| Compound | Symmetry | Case | Method | Remark | Result |
|---|---|---|---|---|---|
| LaVN3 | P1 | - | DFT (r2SCAN) | signs depend on the cell's orientation | piezoelectric coefficient e21 0.79 C/m²; piezoelectric coefficient e22 2.34 C/m²; piezoelectric coefficient e23 0.47 C/m²; piezoelectric coefficient e24 -0.42 C/m²; piezoelectric coefficient e25 -0.33 C/m²; piezoelectric coefficient e26 -0.57 C/m² |
| Zr2Pd2AlBi | I-42d | electrons | r2SCAN + spin-orbit coupling | The undoped crystal's own electrons and holes change the coefficient by 10 μV/K or more up to 10¹⁸ per cm³ at 600 K and up to 10¹⁹ at 900 K, and the second set's often at heavier doping and lower temperature too. Those values hang on the gap, and on giving electrons and holes the same relaxation time. HSE06 gives these bands a gap of 0.68 eV | thermopower at room temperature for a doping level of 1e+18 cm⁻³ -509 μV/K; thermopower at room temperature for a doping level of 1e+19 cm⁻³ -317 μV/K; thermopower at room temperature for a doping level of 1e+20 cm⁻³ -164 μV/K; thermopower at room temperature for a doping level of 1e+21 cm⁻³ -47 μV/K |